formula & space group & functional & g(E_F) [per eV per atom] \\
\hline
cubic MgPdCuAu & F-43m & DFT-r2SCAN & 0.33 \\
orthorhombic La2Mg4RhCu & Amm2 & DFT-r2SCAN & 0.51 \\